Calculated properties

La8SbP3Te4 [R-3m, no. 166], neutral La vacancy (next to 2 P, 1 Sb and 3 Te), 32-atom host supercell by r2SCAN meta-GGA → mean outward shift of the defect site's first shell of neighbours 0.020 Å, largest shift of a host atom 0.183 Å
ordered In0.25Ga0.125Al0.625N [Cm, no. 8], neutral N vacancy (site 7 of 8), 32-atom host supercell by r2SCAN meta-GGA → mean outward shift of the defect site's first shell of neighbours -0.027 Å, largest shift of a host atom 0.286 Å
Sr3Ag2Fe2O5S2 [I4/mmm], neutral Fe vacancy, 28-atom cell by r2SCAN meta-GGA (remark: not the ground state) → mean outward shift of the defect site's first shell of neighbours 0.178 Å, largest shift of a host atom 0.230 Å
ordered Mg0.25Zn0.75S0.5Te0.5 [P3m1, no. 156], neutral Te vacancy (site 2 of 4), 48-atom host supercell by r2SCAN meta-GGA → mean outward shift of the defect site's first shell of neighbours -0.314 Å, largest shift of a host atom 0.526 Å
ordered PbS0.125Se0.875 [Pmmm, no. 47], neutral Pb vacancy (site 4 of 4), 32-atom host supercell by r2SCAN meta-GGA → mean outward shift of the defect site's first shell of neighbours 0.076 Å, largest shift of a host atom 0.183 Å
La2Ir2Cu [C2/m, no. 12], neutral antisite Cu on the Ir sublattice, 30-atom host supercell by r2SCAN meta-GGA → mean outward shift of the defect site's first shell of neighbours 0.002 Å, largest shift of a host atom 0.200 Å
Ti3W3Al2C4 [P3m1], neutral C vacancy (site 4 of 4), 48-atom cell by r2SCAN meta-GGA → mean outward shift of the defect site's first shell of neighbours 0.061 Å, largest shift of a host atom 0.065 Å
Zr6FeSi2 [P31m, no. 157], neutral antisite Fe on the Si sublattice, 27-atom host supercell by r2SCAN meta-GGA → mean outward shift of the defect site's first shell of neighbours 0.018 Å, largest shift of a host atom 0.216 Å
Ga2AlN2As [Pm, no. 6], neutral N vacancy (site 4 of 4), 24-atom host supercell by r2SCAN meta-GGA → mean outward shift of the defect site's first shell of neighbours 0.029 Å, largest shift of a host atom 0.458 Å
Ba5SbP2 [Fmmm, no. 69], neutral P vacancy, 32-atom host supercell by r2SCAN meta-GGA → mean outward shift of the defect site's first shell of neighbours 0.096 Å, largest shift of a host atom 0.153 Å
SrScPt2In [I-4m2, no. 119], neutral Sc vacancy, 25-atom host supercell by r2SCAN meta-GGA → mean outward shift of the defect site's first shell of neighbours 0.015 Å, largest shift of a host atom 0.239 Å
Na4AuCoO5 [Cmcm, no. 63], neutral Na vacancy (4-fold site), 44-atom host supercell by r2SCAN meta-GGA → mean outward shift of the defect site's first shell of neighbours 0.119 Å, largest shift of a host atom 0.401 Å
PtNiPb2O6 [R3], neutral Pb vacancy (site 1 of 2), 40-atom cell by r2SCAN meta-GGA (remark: not the ground state) → mean outward shift of the defect site's first shell of neighbours 0.227 Å, largest shift of a host atom 0.375 Å
ordered Ag3Ga0.5Al0.5 [P4/mmm, no. 123], neutral antisite Ag on the Al sublattice, 32-atom host supercell by r2SCAN meta-GGA → mean outward shift of the defect site's first shell of neighbours 0.030 Å, largest shift of a host atom 0.066 Å
ordered MoS0.5Te1.5 [P-6m2, no. 187], neutral antisite Mo on the Te sublattice (site 1 of 3), 48-atom host supercell by r²SCAN+rVV10 → mean outward shift of the defect site's first shell of neighbours -0.053 Å, largest shift of a host atom 0.100 Å
KH3O2 [P21/c, no. 14], neutral O vacancy (6-fold site), 24-atom host supercell by HSE06 hybrid DFT → mean outward shift of the defect site's first shell of neighbours -0.825 Å, largest shift of a host atom 1.332 Å